| compound | symmetry | case | measured | method | result |
|---|---|---|---|---|---|
| SiSTe | R-3m, No. 166 | - | - | r2SCAN+D3(BJ) | crystal density 4.614 g/cc; mean nearest-neighbour distance 2.472 Å; a-axis length 3.513 Å; unit-cell edge length c 37.93 Å; Si-site bond length averaged over the 3 nearest neighbours 2.379 Å |
| GaYO3 | R32, No. 155 | - | - | r²SCAN | crystal density 5.703 g/cc; mean nearest-neighbour distance 2.062 Å; a-axis length 5.409 Å; unit-cell edge length c 14.25 Å; Y-site bond length averaged over the 6 nearest neighbours 2.269 Å |
| Ti2Hf2As | P-3m1, No. 164 | - | - | r²SCAN | crystal density 8.844 g/cc; mean nearest-neighbour distance 2.741 Å; a-axis length 3.343 Å; unit-cell edge length c 10.24 Å; As-site bond length averaged over the 6 nearest neighbours 2.661 Å |
| LiBa2TiO6 | Fm-3m | - | - | r²SCAN | crystal density 5.245 g/cc; mean nearest-neighbour distance 2.148 Å; a-axis length 8.137 Å; Ti-site bond length averaged over the 6 nearest neighbours 1.942 Å |
| In6As5Sb | P-4m2, No. 115 | - | - | r²SCAN | crystal density 5.544 g/cc; mean nearest-neighbour distance 2.668 Å; a-axis length 4.378 Å; unit-cell edge length c 18.52 Å; In-site bond length averaged over the 4 nearest neighbours 2.679 Å |
| Al6Rh4ReMn | I4/mmm, No. 139 | - | - | r²SCAN | crystal density 8.389 g/cc; mean nearest-neighbour distance 2.584 Å; a-axis length 4.199 Å; unit-cell edge length c 18.30 Å; average distance d_avg from Mn to the 8 nearest atoms 2.625 Å; average distance d_avg from Re to the 8 nearest atoms 2.625 Å |
| Al4InN4Sb | R3m, No. 160 | - | - | r²SCAN | crystal density 4.563 g/cc; mean nearest-neighbour distance 1.991 Å; a-axis length 3.169 Å; unit-cell edge length c 50.28 Å; N-site bond length averaged over the 4 nearest neighbours 1.945 Å |
| GaCuC4P3N | R3m, No. 160 | - | - | r²SCAN | crystal density 1.824 g/cc; mean nearest-neighbour distance 1.543 Å; a-axis length 9.509 Å; unit-cell edge length c 10.05 Å; mean nearest-neighbour distance of N 1.154 Å; mean nearest-neighbour distance of P 1.545 Å |
| Cu2IrAg | Pmmm | - | - | r²SCAN | crystal density 12.90 g/cc; mean nearest-neighbour distance 2.608 Å; a-axis length 2.675 Å; cell length b 3.651 Å; unit-cell edge length c 5.630 Å; Cu-site bond length averaged over the 12 nearest neighbours 2.693 Å |
| ordered Cd0.5Zn0.5Ga3 | P4/mmm, No. 123 | - | - | r²SCAN | crystal density 6.861 g/cc; mean nearest-neighbour distance 2.883 Å; a-axis length 4.167 Å; unit-cell edge length c 8.311 Å; Cd-site bond length averaged over the 12 nearest neighbours 2.999 Å |
| Li3YAs2 | P-3m1 | - | - | r²SCAN | crystal density 4.138 g/cc; mean nearest-neighbour distance 2.620 Å; a-axis length 4.214 Å; unit-cell edge length c 6.773 Å; As-site bond length averaged over the 10 nearest neighbours 2.804 Å |
| ordered Na0.5Li0.5AlSe2 | I-4, No. 82 | - | - | r²SCAN | crystal density 3.325 g/cc; mean nearest-neighbour distance 2.475 Å; a-axis length 6.249 Å; unit-cell edge length c 10.22 Å; Al-site bond length averaged over the 4 nearest neighbours 2.393 Å |
| PMCA copper zinc tin sulphide | - | - | Cu2ZnSnS4 (kesterite, I-4): density 4.564 g/cm³ (300 K, X-ray) | r²SCAN | crystal density 4.605 g/cc; mean nearest-neighbour distance 2.320 Å; a-axis length 5.405 Å; unit-cell edge length c 5.424 Å; minimum nearest-neighbour distance for Sn 2.441 Å |
| Cd2Mg2SSe3 | P3m1 | - | - | r²SCAN | crystal density 4.221 g/cc; mean nearest-neighbour distance 2.557 Å; a-axis length 4.237 Å; unit-cell edge length c 13.72 Å; Mg-site bond length averaged over the 4 nearest neighbours 2.563 Å |
| AlTaO4 | C2/c | - | AlTaO4 (alumotantite, Pbcn): density 7.47 g/cm³ | GGA-PBEsol | crystal density 8.008 g/cc; mean nearest-neighbour distance 1.846 Å; a-axis length 6.346 Å; cell length b 10.01 Å; unit-cell edge length c 4.708 Å; angle between the a and c axes of the conventional cell 131.1 degrees |
| Nb2CSi | Pmn21, No. 31 | - | - | GGA-PBEsol | crystal density 6.737 g/cc; mean nearest-neighbour distance 2.262 Å; a-axis length 3.044 Å; cell length b 6.847 Å; unit-cell edge length c 5.344 Å; avg. 1NN shell distance (Nb site) 2.352 Å |
| AgMoFr2Cl6 | Fm-3m, No. 225 | - | - | HSE | crystal density 4.886 g/cc; mean nearest-neighbour distance 2.753 Å; a-axis length 10.54 Å; Cl-site bond length averaged over the 2 nearest neighbours 2.636 Å |
| GaK3P2O8 | C2/m, No. 12 | - | - | r²SCAN | crystal density 3.413 g/cc; mean nearest-neighbour distance 1.820 Å; a-axis length 8.975 Å; cell length b 5.269 Å; unit-cell edge length c 7.758 Å; angle between the a and c axes of the conventional cell 90.56 degrees |
| Hf3Ca3Sb2P4 | P-1, No. 2 | - | - | r²SCAN | crystal density 6.106 g/cc; mean nearest-neighbour distance 2.724 Å; a-axis length 6.858 Å; cell length b 6.882 Å; unit-cell edge length c 7.149 Å; Ca-site bond length averaged over the 6 nearest neighbours 2.977 Å |
| Al4Ta2Ti | I4/mmm, No. 139 | - | - | r²SCAN | crystal density 7.237 g/cc; mean nearest-neighbour distance 2.683 Å; a-axis length 6.636 Å; unit-cell edge length c 5.394 Å; Ti-site bond length averaged over the 4 nearest neighbours 2.826 Å |
| Ag4Pd2Y | I4/mmm, No. 139 | - | - | r²SCAN | crystal density 9.512 g/cc; mean nearest-neighbour distance 2.746 Å; a-axis length 6.896 Å; unit-cell edge length c 5.383 Å; Y-site bond length averaged over the 4 nearest neighbours 2.952 Å |
| NiAuCd2 | R3m | - | - | r²SCAN | crystal density 11.53 g/cc; mean nearest-neighbour distance 2.715 Å; a-axis length 2.949 Å; unit-cell edge length c 27.57 Å; Cd-site bond length averaged over the 12 nearest neighbours 2.978 Å |
| CdKSbBr6 | P312, No. 149 | - | - | r²SCAN | crystal density 3.865 g/cc; mean nearest-neighbour distance 2.850 Å; a-axis length 7.225 Å; unit-cell edge length c 7.152 Å; average distance d_avg from Br to the 2 nearest atoms 2.807 Å |
| SnGaZn2Zr2 | P-6m2, No. 187 | - | - | r²SCAN | crystal density 7.559 g/cc; mean nearest-neighbour distance 2.682 Å; a-axis length 4.374 Å; unit-cell edge length c 6.651 Å; Sn-site bond length averaged over the 3 nearest neighbours 2.525 Å |
| ordered In0.25Ga0.25Al0.5P0.75As0.25 | Cm, No. 8 | - | - | r²SCAN | crystal density 3.797 g/cc; mean nearest-neighbour distance 2.400 Å; a-axis length 7.963 Å; cell length b 7.974 Å; unit-cell edge length c 6.860 Å; angle between the a and c axes of the conventional cell 125.3 degrees |
| Ba2Rh2Zn | R-3m | - | - | r²SCAN | crystal density 5.470 g/cc; mean nearest-neighbour distance 2.663 Å; a-axis length 4.508 Å; unit-cell edge length c 28.24 Å; Zn-site bond length averaged over the 6 nearest neighbours 2.610 Å |
| L21 InPd2Mn | - | -1.5% biaxial strain parallel to (001) | - | r²SCAN | crystal density 9.834 g/cc; mean nearest-neighbour distance 2.759 Å; minimum distance from Pd to its nearest neighbors 2.759 Å; longest Pd–X distance (X = first-shell neighbor) 2.759 Å; strain component in the direction normal to (001) 2.756 % |
| NiYSb | P63/mmc, No. 194 | - | - | r²SCAN | crystal density 7.075 g/cc; mean nearest-neighbour distance 2.709 Å; a-axis length 4.290 Å; unit-cell edge length c 7.931 Å; Sb-site bond length averaged over the 3 nearest neighbours 2.477 Å |
| Cd3ScLuLa | I4/mmm, No. 139 | - | - | r²SCAN | crystal density 7.632 g/cc; mean nearest-neighbour distance 3.141 Å; a-axis length 5.147 Å; unit-cell edge length c 22.87 Å; avg. 1NN shell distance (Cd site) 3.363 Å |
| ErAlO3 (erbium orthoaluminate) | R-3c, No. 167 | - | - | GGA-PBEsol | crystal density 8.063 g/cc; mean nearest-neighbour distance 1.952 Å; a-axis length 5.246 Å; unit-cell edge length c 12.56 Å; Er-site bond length averaged over the 3 nearest neighbours 2.232 Å |
| AgHg2GaSe2S2 | Cm | - | - | r²SCAN | crystal density 6.523 g/cc; mean nearest-neighbour distance 2.444 Å; a-axis length 15.13 Å; cell length b 4.089 Å; unit-cell edge length c 7.168 Å; angle between the a and c axes of the conventional cell 113.1 degrees |
| B4As3P | Cm, No. 8 | - | - | HSE | crystal density 4.756 g/cc; mean nearest-neighbour distance 2.012 Å; a-axis length 12.38 Å; cell length b 3.313 Å; unit-cell edge length c 5.741 Å; angle between the a and c axes of the conventional cell 117.6 degrees |